First-principles data

Calculations on a neutral Li vacancy defect (Vac(Li)) (next to 4 Ga and 4 Li) in Li2RhGa (space group F-43m, #216) (32-atom cell) with SCAN+rVV10 (remark: doubtful: the cell isn't fully relaxed) yield a density of states within about 0.4 eV of the Fermi level of 0.309 states/eV per atom.
With GFN1-xTB (tight binding), we obtain for Hf replacing Nb (Hf(Nb)) (site 2 of 2) in PtTiNb2S8 (space group P3m1, #156) (1 in 8) a density of states within about 0.4 eV of the Fermi level of 0.930 states/eV per atom.
Calculations on neutral interstitial Rb (Rb(i)) in Rb3RhF6 (space group P-1, #2) (30-atom cell) with HLE17 yield a net spin moment of the cell of 1.02 μB and a largest spin moment on one atom of 0.870 μB.
With BEEF-vdW, we obtain for Cs5H4Br (space group C2/m, #12) (remark: doubtful) a mean electron effective mass of 1.23 electron masses.
With r2SCAN meta-GGA, we obtain for RbNbCl6(11-20) surface (space group R-3m, #166) (4.8 Å film) an electron affinity of 5.11 eV.
With HISS, we obtain for a nanosheet of Hf2TiSe4Te2 (space group C2/m, #12) (1 layer) (remark: doubtful) an electron affinity of 4.96 eV.
Calculations on Y2SbTe (space group R-3m, #166) with PET-OMat-S (machine-learned potential) (remark: without LO-TO splitting) yield a highest zone-center phonon frequency of 172 cm⁻¹.
With r2SCAN meta-GGA, we obtain for Cr replacing Ni (Cr(Ni)) (site 1 of 2) in Ni3GeS4 (space group I-42m, #121) (1 in 12) (remark: doubtful: it includes the strain energy of another functional's geometry) a substitution energy of -0.16 eV.
With HISS, we obtain for ScCuOS(101) surface (space group P4/nmm, #129) (9.9 Å film) (remark: doubtful: the cells may differ in a second way, such as a distortion that only some of them made, so their differences needn't come from the stated change) a calculated band gap of 2.59 eV.
With PBEsol+D3(BJ), we obtain for a neutral Se vacancy defect (Vac(Se)) (site 2 of 3) in Cu3SbSe4 (space group Pmn2_1, #31) (32-atom cell) a density of states within about 0.4 eV of the Fermi level of 0.373 states/eV per atom.
With HSE06 hybrid DFT, we obtain for S replacing Cl (S(Cl)) (site 2 of 2) in Fr2AsCl5 (space group I4mm, #107) (1 in 20) a lattice constant a of 7.957 Å, a lattice constant c of 9.687 Å, a mean distance from the doped site to its nearest neighbour of 2.134 Å and a change in volume per atom of 0.103 %.
Calculations on La4N2SSe2 (space group C2/m, #12) with DFT (PBEsol) yield a volume of 23.5 Å³ per atom.